Task: estimate the DFT-r2SCAN result for Mo at the C position in 4H-SiC (4H polytype, C(h) site, neutral, Mo relaxed off-site into an interstitial-vacancy-like configuration).
Answer: shortest Mo–Si distance among the neighbors of Mo and of its initial site 2.19 Å, stretching constant k(Mo–Si) for the nearest Si among atoms neighboring Mo or its starting site 21.4 eV/Å², length of each of the 2nd through 3rd shortest Mo–Si contacts, counting neighbors of Mo and of its unrelaxed position 2.22 Å, k_stretch(Mo–Si) for the 2nd–3rd nearest Si neighbouring Mo or its starting site 17.1 eV/Å², interatomic distance from Mo to each of its 2 nearest C among the neighbours of Mo and of its original site 2.35 Å and Mo–C stretching force constant for the 2 nearest C atoms among the neighbors of Mo and of its initial site 6.5 eV/Å²